SOGGA predicts that Ag substituting for Mg (site 1 of 3) in Mg3CdZn4S8 in P3m1 (1 in 9) (remark: doubtful: it includes the strain energy of another functional's geometry) has an energy of substitution of 3.61 eV.
PBEsol predicts that Pt-site Al (site 2 of 2) in RhPt₄Cu₇ in P-3m1 (dopant: Al, 6.25%) has a mean density of states in a window of roughly ±0.4 eV centred on E_F of 0.545 states/eV per atom.
LDA gives Zr₂Pd₂Cu₂GaAl in P-4m2 a calculated band gap of 0.00 eV.
LDA gives Si-site In in Au₂Si in Fm-3m (1/16 substitution) a mean density of states in a window of roughly ±0.4 eV centred on E_F of 0.354 states/eV per atom.
r2SCAN gives Ti-site La in cubic dititanium carbide (1/32 substitution) an energy of substitution of 2.94 eV.
PBEsol gives KRuO3 in R-3m a calculated band gap of 0.00 eV.
PBEsol gives Ba₂Co₅Ge₄ in C2/m a formation energy of -0.33 eV atom⁻¹.
rev-vdW-DF2 predicts that a 2D sheet of 1T-hafnium diselenide in P-3m1 (2 layers thick) has an ionization potential (IP) of 5.67 eV.
MACE-MPA-0 (machine-learned potential) gives Zr₄Fe₃RuCo₁₆ in P-43m a bulk modulus B of 186 GPa.
PET-OMat-S (machine-learned potential) predicts that Mg₂La₈In in C2/m has a lowest Γ-point phonon frequency excluding acoustic modes (imaginary reported as negative) of 39.92 1/cm.
r2SCAN predicts that Sn-site Ga in Pd₉CuSn₂ in P4/mmm (1/4 substitution) has a mean density of states in a window of roughly ±0.4 eV centred on E_F of 0.758 states/eV per atom.
r2SCAN predicts that Mg-site Cd in Mg₃Pd₂Ag₃ in P-62m (1/9 substitution) has a mean density of states in a window of roughly ±0.4 eV centred on E_F of 0.311 states/eV per atom.
HSE06 gives a neutral missing Sn atom in Ti₄InSnC₂ in P-6m2 (32-atom supercell, referenced to the pure elements) (remark: doubtful: it includes the strain energy of another functional's geometry) a ΔE_f of 1.94 eV.
MACE-MPA-0 (machine-learned potential) predicts that Sr₂Pb₄TeSe₅ in C2/m has an average volume per atom of 31.7 A^3/atom.
PBEsol predicts that a neutral missing Mg atom (9-fold site) in MgCuAs in Pnma (supercell size: 48 atoms) has a calculated E_gap (HOMO-LUMO) of 0.000 eV.
r2SCAN gives Zr₅Sn₃Si in P6₃/mcm a mean density of states in a window of roughly ±0.4 eV centred on E_F of 0.550 states/eV per atom.
PET-MAD-S 1.6 (machine-learned potential) predicts that a (110)-oriented surface of Ta₂WMo in P4/mmm (t_film = 6.8 Å) has a γ_surf of 2.99 J m-2.
rVV10 gives a 2D sheet of VNICl₃ in P-1 (number of layers: 1) (remark: doubtful) a hole effective mass (harmonic mean over directions) of 2.180 m₀.
mBEEF gives In₃GaS₄Te₂ in Cm a mean density of states in a window of roughly ±0.4 eV centred on E_F of 0.051 states/eV per atom.
HSE06 gives a (001)-oriented surface of Ta₅Ru₆Pt in Immm (t_film = 12.7 Å) a mean density of states in a window of roughly ±0.2 eV centred on E_F of 0.436 states/eV per atom.
r2SCAN gives a (11-20)-oriented surface of BaMoF₆ in R-3m (t_film = 7.5 Å) a magnetic moment of 0.25 Bohr magnetons per atom.
HSE12s predicts that BaAg₂Bi₂ in P4/nmm has a calculated band gap of 0.00 eV.
r²SCAN+D3(BJ)-ATM gives the (11-20) surface of CsRbZn2P2 in P-3m1 (10.2 Å film) an E_vac − E_CBM of 1.90 eV.
r²SCAN+D3(BJ)-ATM predicts that a neutral Ga-on-As antisite defect (site 3 of 3) in In₃GaP₂As₂ in P-4m2 (32-atom supercell, referenced to the pure elements) has a ΔE_f of 2.10 eV.